Computed values

We ran r²SCAN on Ba3Nb6Si4O26 [P-62m] and found that its electron mass (in the ab plane) is 24 m_e and its electron mass (along c) is 0.42 m_e. We ran r²SCAN on indium orthoarsenate [Cmcm] and found that its electron mass (along a) is 0.28 m_e, its electron mass (along b) is 0.31 m_e and its electron mass (along c) is 0.35 m_e. We ran r²SCAN on In2S3 [C2/m] and found that its electron mass (normal to the bc plane) is 0.35 m_e, its electron mass (along c) is 1.0 m_e and its electron mass (along b) is 1.3 m_e. We ran r²SCAN on KAtF2 [R-3m] and found that its electron mass (in the ab plane) is 1.1 m_e and its electron mass (along c) is 0.57 m_e. When Bi3O4Cl [P4/mmm] is calculated with r²SCAN, the electron mass (in the ab plane) is 0.25 m_e and the electron mass (along c) is 0.71 m_e. When CsBa2PuO6 [P21/c] is calculated with r²SCAN, the electron mass (at 2° from a) is 8.4 m_e, the electron mass (at 2° from the normal to the ab plane) is 28 m_e and the electron mass (along b) is 40 m_e. We ran r2SCAN+rVV10 on Cs5SbS4Br2 [Amm2] and found that its electron mass (along c) is 1.4 m_e, its electron mass (along b) is 1.9 m_e and its electron mass (along a) is 14 m_e. When Ra2Cu(OH)6 [P21/c] is calculated with r²SCAN, the electron mass (at 15° from the normal to the ab plane) is 8.2 m_e, the electron mass (along b) is 12 m_e and the electron mass (at 15° from a) is 36 m_e. We ran r²SCAN on K2Cu2PaS4 [C2/m] and found that its electron mass (along b) is 1.8 m_e and its electron mass (along a) is 2.2 m_e. When C2H12MoN6O4 [P21/m] is calculated with r2SCAN+rVV10, the electron mass (along b) is 7.9 m_e and the electron mass (at 7° from [101]) is 23 m_e. We ran r2SCAN+rVV10 on BaSrMnSe3 [Pnma] and found that its electron mass (along b) is 0.45 m_e, its electron mass (along a) is 0.89 m_e and its electron mass (along c) is 1.0 m_e. When NiAlAm3S7 [P63] is calculated with r²SCAN, the electron mass (in the ab plane) is 17 m_e and the electron mass (along c) is 16 m_e. We ran r2SCAN+rVV10 on PdB2S4O16 [P-1] and found that its electron mass (at 11° from the normal to the ac plane) is 43 m_e. When Na2In2GeS6 [Cc] is calculated with r2SCAN+rVV10, the electron mass (at 3° from [101]) is 0.46 m_e, the electron mass (at 4° from [10−1]) is 0.55 m_e and the electron mass (along b) is 0.56 m_e. We ran r2SCAN+rVV10 on Na2AgBi [Cmcm] and found that its electron mass (along b) is 0.16 m_e, its electron mass (along a) is 0.26 m_e and its electron mass (along c) is 0.34 m_e. We ran r2SCAN+U on LiMn2GeO6 [P1] and found that its electron mass (at 12° from a) is 0.93 m_e and its electron mass (at 12° from c) is 1.5 m_e. We ran r²SCAN on TlCaF5 [C2/c] and found that its electron mass (at 10° from the normal to the bc plane) is 0.72 m_e, its electron mass (at 10° from c) is 0.73 m_e and its electron mass (along b) is 0.99 m_e. We ran r²SCAN on Li8ReO6 [R-3] and found that its electron mass (in the ab plane) is 4.3 m_e and its electron mass (along c) is 22 m_e. We ran r²SCAN on Na3PtF7 [Cm] and found that its electron mass (along b) is 4.2 m_e, its electron mass (at 5° from a) is 4.8 m_e and its electron mass (at 5° from the normal to the ab plane) is 7.1 m_e. When Ba3TiAs4 [Pnma] is calculated with r2SCAN+rVV10, the electron mass (along b) is 0.44 m_e, the electron mass (along a) is 1.8 m_e and the electron mass (along c) is 11 m_e. We ran r2SCAN+U+rVV10 on KAgFe2Cl8 [P-3m1] and found that its electron mass (in the ab plane) is 8.2 m_e. When Fr3PaS4 [Cmmm] is calculated with r2SCAN+rVV10, the electron mass (along c) is 2.5 m_e and the electron mass (along a) is 7.1 m_e. When KTl2AsCl6 [R-3] is calculated with r2SCAN+rVV10, the electron mass (in the ab plane) is 1.6 m_e and the electron mass (along c) is 1.0 m_e. When Ba3SrU2O9 [C2] is calculated with r2SCAN+U, the electron mass (along a) is 4.8 m_e and the electron mass (along b) is 4.8 m_e.